First-principles data

gaseous MoBr2(CO)4, name: dibromotetracarbonylmolybdenum by G0W0@ωB97X-D3(BJ)//ωB97X-D3(BJ) (remark: not checked against measurements) => binding energy of occupied level 7, counted from the highest, with levels of like energy grouped 11.3 eV, binding energy of occupied level 8, counted from the highest, with levels of like energy grouped 12.0 eV, binding energy of occupied level 9, counted from the highest, with levels of like energy grouped 12.2 eV, binding energy of occupied level 10, counted from the highest, with levels of like energy grouped 15.0 eV, binding energy of occupied level 11, counted from the highest, with levels of like energy grouped 16.3 eV, binding energy of occupied level 12, counted from the highest, with levels of like energy grouped 17.0 eV
gas-phase proton-transfer reaction NbCl$_5$ + PH$_3$ → Nb(PH$_2$)Cl$_4$ + HCl by ωB97M-V//ωB97X-D3(BJ) => Eckart tunneling correction factor for the highest transition state at 100 °C 1.5, Eckart tunneling correction factor for the highest transition state at 200 °C 1.3, Eckart tunneling correction factor for the highest transition state at 300 °C 1.2, Eckart tunneling correction factor for the highest transition state at 400 °C 1.1
gas-phase ligand-exchange reaction BBr$_3$ + Al(C$_2$H$_5$)$_3$ → BBr$_2$CH$_2$CH$_3$ + Al(C$_2$H$_5$)$_2$Br by transition-state theory with Eckart tunneling on ωB97M-V//ωB97X-D3(BJ) (remark: not checked against measurements; overstated, as the saddle lies below the reactants) => log10 of the per-collision reaction probability at 100 °C in the high-pressure limit -6.1, log10 of the per-collision reaction probability at 200 °C in the high-pressure limit -6.2, log10 of the per-collision reaction probability at 300 °C in the high-pressure limit -6.2, log10 of the per-collision reaction probability at 400 °C in the high-pressure limit -6.1
rhombohedral LaAlO3 [R-3c], Ca on La's site next to Ca on La's site, in its lowest form at each charge by HSEsol (remark: rough, as the host's stress is far from linear; not checked against measurements) => relaxation volume (charge state -1, electron reservoir at the VBM) -3.6 Å3, relaxation volume for q = -1, E$_F$ at the CBM -1.8 Å3
amorphous Ga-Zn oxide (Ga:Zn = 1:5), Zn atom (neighbours O at 1.94, 1.94 and 2.05 Å; H at 1.62 Å; nearest metal Zn at 2.93 Å; 1.62 Å from the defect) at an O vacancy holding one H (charge -1; as H on metal; the missing O was bonded to 5 Zn; nearest metals Zn at 2.0 Å, Zn at 2.0 Å, Zn at 2.2 Å, Zn at 2.4 Å and Zn at 2.5 Å) by r²SCAN ΔSCF (remark: not checked against measurements; a learned potential made the glass; it may ionize in a larger cell; metals trap two of the electrons, and in HSE06 such forms are almost never as stable as charge +1; without the cell's charged background, about 0.2 eV higher per unit of positive charge) => ΔE$_B$(Zn 2p) with respect to the pristine-film Zn average -0.15 eV
aqueous [Cr(C$_2$H$_8$N$_2$)$_2$(H$_2$O)$_2$]³⁺ ion, octahedral, quartet, ligand bound by 4 amine N; ligand, in any protonation state: ethylenediamine by B3LYP-D4/C-PCM with no outer waters => O-H bond distance (most positive H) 0.973 Å, zero-point vibrational energy (ZPVE) 748.8 kJ mol⁻¹, Cr coordination number 6
Cr at the Σ5 (210)[001] symmetric tilt grain boundary in fcc Rh, substituting for Rh 3.6 Å from the boundary plane, one solute atom per 0.81 nm² by r²SCAN (remark: this method missed its lab check) => energy of the segregated solute minus that of the solute on a substitutional site in bulk Rh 0.01 eV
reaction of HF with AlCl2(PH2)(H2O) in water to give PH3 and AlFCl2(H2O), undissociated molecules at 1 mol/L in pure water, no explicit solvent by ωB97M-V/C-PCM//B3LYP-D4 (remark: checked against only a few measurements) => free energy of reaction ΔG$_r$ (T = 25 °C) -141.1 kJ mol⁻¹
HCO on Ir(100) by r²SCAN+rVV10//rev-vdW-DF2 (remark: the same calculation in rev-vdW-DF2 missed its lab check) => formation energy relative to CH$_4$(g), H$_2$O(g) and H$_2$(g) 0.75 eV
AlN, gallium–vacancy complex (Ga$_{\mathrm{Al}}$–V$_{\mathrm{Al}}$), N↑ − N↓ equivalent to 2 μB at q = -1 and 1 μB at q = -2 by HSE => ε(−/2−) − E$_v$ 2.36 eV, E$_c$ − ε(−/2−) 3.23 eV
transition state for gas-phase addition of HI to MoOCl$_3$ to form Mo(OH)Cl$_3$I, reaction path with spin multiplicity 2 by ωB97X-D3(BJ) => imaginary frequency magnitude 1400 1/cm, Hirshfeld partial charge summed over the first reactant's atoms -0.01 e, sum of atomic spin populations over the first reactant 0.99
one Li atom on free-standing monolayer 1H-MoS2 with two S vacancies, one in each face and as close as they can be, at 6% biaxial tension, where it lands, in a periodic sheet of 79 atoms by HSE06+rVV10 on r²SCAN+rVV10 geometries => HOMO energy relative to the vacuum level on the atom's side -5.81 eV, energy of the lowest unoccupied state referenced to the atom-side vacuum level -4.96 eV
a-InGaO (In:Ga = 1:1), In atom (bonded to 5 O; 3.74 Å from the defect) at an O vacancy (charge +2; the missing O was bonded to 1 In and 2 Ga; nearest metals Ga at 1.7 Å, Ga at 1.8 Å, In at 2.1 Å, Ga at 2.9 Å and Ga at 3.2 Å) by r²SCAN (remark: such values missed their lab check, which had only other elements; a learned potential made the glass; includes a lasting rearrangement of the glass; the sign means little, as η is near 1) => ¹¹⁵In quadrupolar coupling constant C_Q -243 MHz, asymmetry parameter η of the electric field gradient tensor 0.92
reaction Al(CH3CH(CH2)CH3)3* → Al(CH3CH(CH2)CH3)2* + CH3CH(CH2)CH3* on Al-terminated RuAl(100) precovered with 2.5 (Cp) per nm², surface cell area 1.61 nm² by rev-vdW-DF2 => Al-C bond length in the transition state (breaking bond) 2.35 Å, absolute value of the transition-state imaginary frequency, frozen slab 417 1/cm, Q$_{ads}$^TS (Bader, net) -0.02 e, ZPE(TS) − ZPE(reactant state) -0.02 eV
As dangling bond with one As, one Ga and one In back-bond near the Al$_2$O$_3$/As-terminated In$_{0.5}$Ga$_{0.5}$As(001) interface, 1.4 Å into the In0.5Ga0.5As from interface 2, the lower As-terminated (001) face of In0.5Ga0.5As against Al2O3, total charge 0, reaction: As-H + H2O → As-OH + H2 by HISS (remark: one path at one site in one model; an end point may not be fully relaxed; may include a change elsewhere in the stack; more than one step, with one saddle converged; the path dips below its start; not checked against measurements) => forward barrier height 2.10 eV
O_i near the SiO$_2$/Si-strained Si$_{0.75}$Ge$_{0.25}$(001) interface, 3.7 Å into amorphous SiO$_2$ from interface 2, bonded to 1 O + 1 Si at charge 0 and to 2 Si at charge -2 by HSE (remark: one site in one model; one charge is only metastable; its depth differs with its charge; this method missed its lab check; includes rebonding) => total mass-weighted displacement, 0/-1 15.1 amu^½ Å
a free-standing (100) film of 8 cation layers cut from tetragonal (P42/nmc) HfO2, indexed on a 3.6 × 3.6 × 5.2 Å cell, with 1 × (O replaced by 2 F) on each face per 37 Å² cell by r²SCAN+rVV10 (remark: the same calculation in HSE06 missed its lab check; it may have no barrier to the lower form; only metastable; the k-mesh can miss a band edge) => ionization energy from the bulk VBM averaged over both surfaces 8.38 eV
zinc blende GaN co-doped with 6.25% Mg and 2.08% W on the cation sites, zero pressure, one Ga$_{44}$Mg$_3$WN$_{48}$ SQS by r²SCAN+rVV10 (remark: not checked against measurements) => a-axis lattice parameter 4.509 Å
bixbyite In2O3 [Ia-3], Te on O's site, net spin 0 μB at charge +4 and 1 μB at charge +3 by r²SCAN (remark: it has rearranged away from the named sites; one charge is never the lowest (negative U); such energies were too low in their lab check) => vertical optical ionization energy, electron to the conduction band, initial charge state +3 1.54 eV
CH$_3$CNCH(CH$_2$)CH$_2$(a) → CH$_2$CH(CH$_2$)N(a) + CH$_3$C(a) at the Al-terminated NiAl(100) surface by harmonic transition-state theory on r²SCAN+rVV10//rev-vdW-DF2 (remark: the same calculation in rev-vdW-DF2 missed its lab check on barriers) => log10(k$_f$/s⁻¹) at 200 °C 6.0, log10(k$_f$/s⁻¹) at 300 °C 7.2, log10(k$_f$/s⁻¹) at 400 °C 7.9, common logarithm of the rate constant of the back reaction in s⁻¹ per site, at 300 °C and unit coverages 0.2
Cl in place of Si at the Pnma-NiSi(010)/TaN(0001) coincidence interface, the latter Ta-terminated and WC-type, areal solute density 1/1.42 nm⁻², commensurate 5:19 surface cells, θ = 7.4°, ε(TaN) = 3.5%, -3% by RPBE (remark: not checked against measurements; an idealized interface, with no sites tried inside the TaN) => ΔE$_{seg}$ for the lowest-energy segregation site, bulk NiSi substitutional reference (negative = attractive) -1.38 eV
AlAs [F-43m], [210] tensile deformation with full transverse and shear relaxation by r²SCAN => length of the most stretched Al–As bond at 12.5% tensile strain 2.564 Å, length of the most stretched Al–As bond at 15% tensile strain 2.592 Å, length of the most stretched Al–As bond at 17.5% tensile strain 2.622 Å, length of the most stretched Al–As bond at 20% tensile strain 2.654 Å, length of the most stretched Al–As bond at 22.5% tensile strain 2.686 Å, length of the most stretched Al–As bond at 25% tensile strain 2.718 Å
isolated W adatom on Cu(111) with 25% Cr in the top layer by transition-state theory on PBEsol (remark: not checked against measurements; a lower route may have been missed; functionals disagree on its spin; the added element's arrangement is assumed) => surface-diffusion hop rate per path, lowest-barrier direction, 25 °C 2.9e-09 s⁻¹, surface-diffusion hop rate per path, lowest-barrier direction, 100 °C 4.2e-05 s⁻¹, surface-diffusion hop rate per path, lowest-barrier direction, 250 °C 2.4 s⁻¹, surface-diffusion hop rate per path, lowest-barrier direction, 400 °C 1000 s⁻¹
zinc-blende InP [F-43m], Mg on In's site next to a vacancy of P, charge +1, spin 1/2, about C3v symmetry, nucleus: P with 4 In at 2.55 to 2.56 Å, 6.31 Å from the atom with the most spin, mean of 6 alike by DD-PBE0 on HSE06 geometries (remark: this charge is never the stable one; the isotropic part lacks core polarization) => ³¹P Fermi contact hyperfine constant 14.3 MHz, dipolar ³¹P hyperfine coupling T (A∥ = A$_{iso}$ + 2T) 1.34 MHz
the gas-phase abstraction Rh(EtCp)(CO)2 + CH3 → Rh(cyclo[C(CHCH3)CHCHCHCH])(CO)2 + CH4 by PBE0-D3(BJ)//ωB97X-D3(BJ) (remark: the same calculation in ωB97M-V missed its lab check on transition metals' reaction enthalpies) => enthalpy of reaction at 298 K -76.1 kJ mol⁻¹
F⁻-induced Si-N bond rupture with NH$_4$⁺ present in the Si(CH$_2$SiH$_3$)(OH)$_2$-NHSiH$_3$ cluster model of SiCN in aqueous media, 3 extra explicit H2O, [preassociated etchant] = 1 M, associative mechanism by ωB97M-V/C-PCM//B3LYP-D4 (remark: this method missed its lab check; in ωB97M-V/SMD it lies below a neighboring minimum, so is no barrier from that side) => G(TS3, H transfer) − G(isolated reactants) at 25 °C 39.5 kJ mol⁻¹, ΔG(TS4) vs. separated reactants (Si–N cleavage, 25 °C) 43.9 kJ mol⁻¹
adatom of H on free-standing monolayer WSe2 (2H) under 2% biaxial compression by r²SCAN+rVV10+SOC (remark: the same atoms are lower as another defect; such values missed their lab check) => ε(+/0) − E$_v$ 0.39 eV, E$_c$ − ε(+/0) 1.04 eV, CTL (+1/0) w.r.t. vacuum -4.64 eV, ε(0/−) − E$_v$ 1.22 eV, E$_c$ − ε(0/−) 0.20 eV, CTL (0/-1) w.r.t. vacuum -3.81 eV
the aqueous cleavage of the Si-O bond of Si(CH3)(OH)2-OSi(OH)3 (a cluster model of a low-k organosilicate) by two HF, 3 further explicit waters, etchant at 1 mol/L, its parts already together, associative path by PBE0-D3(BJ)/SMD//B3LYP-D4 (remark: this method missed its lab check) => ΔG$_{RC}$ relative to isolated reactants (T = 25 °C) 10.4 kJ mol⁻¹, G(TS1) − G(separated reactants) for Si–F formation at 25 °C 68.7 kJ mol⁻¹, Gibbs energy of the addition intermediate at 25 °C measured from the isolated reactants 57.4 kJ mol⁻¹, relative Gibbs energy of the post-reaction complex (25 °C, separated reactants as zero) 5.0 kJ mol⁻¹
a-GaZnO (Ga:Zn = 1:2), O atom (neighbours Zn at 1.93 Å (which has 4 O), Zn at 1.94 Å (4 O), Zn at 1.96 Å (4 O), Zn at 2.05 Å (5 O); 2.56 Å from the defect) at an O vacancy (charge 0; the missing O was bonded to 1 Ga and 3 Zn; nearest metals Ga at 1.4 Å, Zn at 1.6 Å, Zn at 2.2 Å, Zn at 2.3 Å and Zn at 3.2 Å), broadening = 1 eV, energy calibrated to expt. ZnO peak by r²SCAN with a full core hole (remark: not checked against measurements; a learned potential made the glass) => oxygen K-edge photoabsorption cross section at peak 1 of 2 1.10 Mb, peak absorption cross section at the oxygen K edge (2nd peak out of 2) 0.50 Mb
α-Al$_2$O$_3$ [R-3c], silicon–zirconium complex (Si$_{\mathrm{Al}}$–Zr$_{\mathrm{Al}}$), charge +1, spin 1/2, about C1 symmetry, nucleus: Al with 6 O at 1.84 to 1.98 Å, 3.66 Å from the atom with the most spin by HSE (remark: this charge is never the stable one; the isotropic part lacks core polarization) => a$_{iso}$(²⁷Al) 10.8 MHz, ²⁷Al dipolar hyperfine coupling b (A$_∥$ = a$_{iso}$ + 2b) 0.74 MHz
amorphous Ga-Zn oxide (Ga:Zn = 2:1), Ga atom (bonded to 4 O; to 5 O without the defect; 3.48 Å from the defect) at an O vacancy holding two H (charge +2; as one H on metal and a hydroxyl; the missing O was bonded to 2 Ga and 2 Zn; nearest metals Ga at 1.7 Å, Ga at 2.3 Å, Zn at 2.4 Å, Zn at 2.5 Å and Ga at 3.5 Å) by r²SCAN (remark: not checked against measurements; a learned potential made the glass; without the cell's charged background, about 0.2 eV higher per unit of positive charge; with the core hole its sign may differ) => initial-state Ga 1s binding energy relative to the average for gallium in the defect-free film 0.42 eV, Ga 1s BE shift (initial state only, same atom, defective minus pristine) 0.34 eV
aqueous-phase rupture of the Mo–N linkage in MoO$_2$(OH)-NHMoO$_2$OH, a molecular model of surface-oxidised molybdenum nitride, by water alone, neat H₂O, hydrolytic route, 3 added explicit H₂O by r²SCAN-D4/SMD//B3LYP-D4 (remark: this method missed its lab check; the metal has fewer neighbors than in many solids, so may react far more easily than its film; the metal may hold too few waters; ωB97M-V's barriers on metals are below measured ones; forms with a further bridge, which can be much lower, were left out) => Gibbs free energy of activation ΔG‡ at 25 °C for the greatest climb from the reactants or any previously reached minimum 6.9 kJ mol⁻¹, lg(k/s⁻¹) per bond from Eyring theory in pure H2O at 25 °C 11.6